Computed values

formula & symmetry & theory & remark & mixing enthalpy with respect to Pmn21 Ga$_{2}$PSb and Pmn21 Al$_{2}$PSb [meV atom⁻¹] \\
\hline
AlGa$_{3}$P$_{2}$Sb$_{2}$ & No. 6 & HSE06 & doubtful: it includes the strain energy of another functional's geometry & -13.04 \\